With ωB97M-V//ωB97X-D3(BJ), we obtain for gaseous CHF3 (name: trifluoromethane) a F 2p character of the orbital vacated on vertical ionization of 69 %, a H 1s character of the orbital vacated on vertical ionization of 20 %, a C 2p character of the orbital vacated on vertical ionization of 6 % and an rms radius of the hole orbital for vertical ionization of 1.4 Å.